Calculated properties

| Crystal | Space group | System | Theory | Remark | Result |
|---|---|---|---|---|---|
| bare silicon (001) surface with a 2×1 reconstruction | - | band of the rock of GeH3 bonded to Si (mixed with the motion of the slab's own bonds; 2 modes per cell) at the reacting site after the step GeH4(g) → GeH3* + H* (at the two atoms of one dimer (bare Si and bare Sn)), A_cell = 2.4 nm² | r2SCAN+rVV10 | the product may have lower forms | contrib. of named motion to band 78 % |
| V_O with added N near the a-Al2O3/a-InGaZnO4 interface | - | 0.6 Å deep in a-Al2O3, measured from interface 1 | r²SCAN | one site in one model; one charge is only metastable; the passivant doesn't stay bonded at the defect; the defect moves or rebonds away from this site; includes a wider rearrangement of the stack; its depth differs with its charge; the same calculation in HSE06 missed its lab check | E(+4/+3) − EV, with EV of amorphous InGaZnO4 1.82 eV |
| the aqueous cleavage of the W-O bond of WO2(OH)-OWO2OH (a cluster model of WO3) by HF2⁻ | - | 1 further explicit water, etchant at 1 mol/L, a path on which the metal first binds the new group | r2SCAN-D4/SMD//B3LYP-D4 | this method missed its lab check; the metal has fewer neighbors than in many solids, so may react far more easily than its film; the metal may hold too few waters; with so few waters the barrier may be far off; ωB97M-V's barriers on metals are below measured ones; forms with a further bridge, which can be much lower, were left out | overall free-energy barrier ΔG‡ (25 °C, largest climb from the reactants or any earlier minimum) 32.3 kJ/mol; log10 of the pseudo-first-order Eyring rate constant per bond in s⁻¹ at 25 °C and 1 mol/L etchant 7.1 |
| wurtzite AlN | P63mc | Si on Al's site next to a vacancy of Al, net spin 2 μB at charge 0 and 1 μB at charge -1 | HISS | such values missed their lab check | photon energy of vertical emission on electron capture at charge 0, if radiative 3.20 eV; Franck-Condon photoionization energy for electron release from charge -1 4.99 eV; vertical emission energy for radiative hole capture at charge state -1 1.63 eV; Franck-Condon photoionization energy for hole release from charge 0 3.42 eV |
| cyclic CH2CH2CH2CH2CH2CH adsorbed on the Ir(100) surface | - | - | rev-vdW-DF2 | - | shortest interfacial C–Ir bond, adsorbate C to surface Ir 2.15 Å; maximum C-C bond length within the adsorbate 1.53 Å |
| elementary step Al(CH3)3* → Al(CH3)2* + CH3* on Ru(0001) at an F precoverage of 11.8 nm⁻² | - | lateral cell area: 1.02 nm² | r2SCAN+rVV10//rev-vdW-DF2 | the same calculation in rev-vdW-DF2 missed its lab check on clean surfaces' barriers; it may split as it lands; no saddle, as the path falls straight to the products | forward barrier on the proposed reaction coordinate, measured from the adsorbed reactant 0.21 eV |
| N1 Ta1 | P-6m2, No. 187 | vacancy-mediated Li diffusion, occupying the Ta lattice site, associated with a missing Ta atom | r²SCAN | not checked against measurements; a structure wasn't relaxed in its final electronic state | solute–vacancy binding enthalpy at 0 K (positive when the pair is bound) 0.74 eV |
| FeCl2(10-14) surface | - | reaction Fe(CH3)2* → Fe vacancy + Fe(CH3)2(g) at a top Fe atom (originally bonded to 5 Cl), A = 1.50 nm² per surface cell | r2SCAN+rVV10 | not checked against measurements; another spin state is close in energy; includes a rearrangement of the surface; the vacancy's form may be peculiar to r2SCAN+rVV10 | E_des of the etch product 1.94 eV |
| fluorinated monoclinic ZrO2(-111), with 18.0 F per nm² | - | reaction Zr(PEt3)2* + 4 F* → Zr vacancy + ZrF4(PEt3)2(g) at a top Zr atom (originally bonded to 6 F; already out on the surface, 6.4 Å from its lattice site), in a rebuilt form of the surface, 1.33 nm² cell | HSE06-D3(BJ)//r2SCAN+rVV10 | not checked against measurements; crowded by its periodic images; the surface has many rebuilt forms, and lower ones may exist; the surface is metastable, as it has a lower form | E_des of the etch product 4.38 eV |
| SiHI2/Si-terminated Mo3Si(110) with an Cl precoverage of 8.9 nm⁻² | - | lateral cell area: 1.35 nm² | rev-vdW-DF2 | the surface itself rearranges | shortest adsorbate-surface Si-Si bond length 2.42 Å; largest I-Si bond length inside the adsorbate 2.47 Å; intramolecular Si–H bond length of the adsorbed species 1.49 Å |
| a shorted capacitor of polar (Pca21) Hf0.5Zr0.5O2 (001) between O-ended IrO2(100) electrodes | - | 8 cation planes thick, ordered alloy, rutile IrO2 strained to fit the film, abrupt single-domain model, polarization counted from cubic fluorite, with 1/2 O added and 1/2 H added for each outermost cation at its top interface, polarized toward the top interface | TASK on r2SCAN+rVV10 geometries | not checked against measurements; sensitive to spin; the reference film became distorted at an interface | change in electron barrier height at the top interface relative to the stoichiometric interface 2.11 eV |
| elementary step Al(CH3)2ClI* → Al(CH3)2Cl* + I* on the Al/Cu-terminated η2-CuAl(001) surface, with cell axes ordered b < c < a | - | - | RPBE//rev-vdW-DF2 | - | transition-state energy relative to the adsorbed reactant 0.47 eV |
| gas-phase ion-pair formation e⁻ + NbF5(OMe2) → NbF4(OMe2)⁺ + F⁻ + e⁻ | - | - | PBE0-D3(BJ)//ωB97X-D3(BJ) | not checked against measurements | thermochemical threshold Eth(0 K) 9.00 eV |
| intermediate on the aqueous pathway for Si–O bond cleavage by HF plus H3O⁺ in the SiH2(GeH3)–OH cluster representing SiGe | - | 3 further explicit waters, etchant at 1 mol/L, its parts already together, associative path; at this point: adduct | ωB97M-V/SMD//B3LYP-D4 | - | Wiberg bond index of the Si–O bond to the leaving group 0.20; charge of the central Si in Knizia's intrinsic atomic orbital scheme 0.94 e; intrinsic atomic orbital (IAO) charge of the departing oxygen -0.75 e; Si-F WBO (newly formed bond) 0.52 |
| MoF5 on Si-terminated tetragonal MoSi2(112) with 19.4 preadsorbed Mo atoms per nm² | - | lateral cell area: 1.24 nm² | rev-vdW-DF2 | the surface itself rearranges; an adsorbed state may be short-lived; it may split as it lands | shortest adsorbate-surface Mo-Mo bond length 2.31 Å; shortest interfacial F–Mo bond, adsorbate F to surface Mo 2.04 Å; largest Mo-F bond length inside the adsorbate 2.19 Å |
| α-cristobalite SiO2(101) with 4.9 Cl per nm² | - | etch step (*O)2SiCl2 + HCl(g) + H2O(g) → (*O)SiCl3 + *OH + H2O(g) (HCl breaking the Si-O back bond, with H2O as the proton's relay; once the site has reacted with 1 HCl), 1.63 nm² cell | HSE06-D3(BJ)//r2SCAN+rVV10 | not checked against measurements; a better way to the gas may need less | desorption energy of the gas-phase product 0.52 eV |